LuTaO4 (P-4m2); MACE-MPA-0 (machine-learned potential) (remark: without LO-TO splitting); highest Γ-point phonon frequency 656 cm^-1
orthorhombic SiPBr (Ima2, no. 46), +1% strain applied along the [001] axis; DFT-LDA (remark: doubtful: it relaxed to a cell whose proportions differ from the given one's by over 8%); strain energy 0.105 meV atom⁻¹; applied uniaxial stress (σ > 0 for tension) 0.139 GPa
rhombohedral Ba2Hf7S16 (R-3, no. 148); DFT (PBEsol); ΔH_f -1.69 eV atom⁻¹
BaSr2Nb3O9 (P4/mmm); SCAN (remark: doubtful); density of states within about 0.4 eV of the Fermi energy 0.241 states/eV per atom